With PBEsol, we obtain for ZrTiNbN3 (No. 15) (remark: without LO-TO splitting) a highest optical phonon frequency at Γ of 614 cm-1.